1. monoclinic CsBiO₂ (space group P2₁/c): r²SCAN, of the electrons alone refractive index (RI) 1.992, n_max − n_min 0.178